Simulation summary

* (100) GeSiO4 surface (Pmn21), 8.4 Å film: DFT-PBEsol mean distance to the nearest neighbour 1.753 Å, distance between the film's outermost nuclei 7.545 Å, shortest distance between two atoms 1.659 Å
* (100) Co2NiSi6 surface (I4/mmm), 7.5 Å film: DFT-PBEsol mean distance to the nearest neighbour 2.292 Å, distance between the film's outermost nuclei 5.902 Å, shortest distance between two atoms 2.247 Å
* HfNbS4 (P2/m), sheet, 1 layer: PBE+D3(BJ) mean distance to the nearest neighbour 2.492 Å, height between the outermost atoms 3.035 Å, lattice constant a 3.457 Å, lattice constant b 6.026 Å
* InGaSe2 (R3m), sheet, 1 layer: r2SCAN+D3(BJ) mean distance to the nearest neighbour 2.555 Å, height between the outermost atoms 5.069 Å, lattice constant a 3.878 Å
* (100) Rh3Co2Al5 surface (C2/m), 18.0 Å film: DFT-PBE mean distance to the nearest neighbour 2.490 Å, distance between the film's outermost nuclei 16.75 Å, shortest distance between two atoms 2.424 Å
* (111) L12 Fe3Pt surface, 8.6 Å film: DFT-PBE mean distance to the nearest neighbour 2.622 Å, distance between the film's outermost nuclei 6.480 Å, shortest distance between two atoms 2.599 Å
* (010) CdZn2O3 surface (Imm2), 5.0 Å film: DFT-PBEsol mean distance to the nearest neighbour 1.924 Å, distance between the film's outermost nuclei 3.609 Å, shortest distance between two atoms 1.855 Å
* (11-20) Ge6SiC surface (P3m1), 9.6 Å film: DFT-PBE mean distance to the nearest neighbour 2.264 Å, distance between the film's outermost nuclei 8.942 Å, shortest distance between two atoms 1.890 Å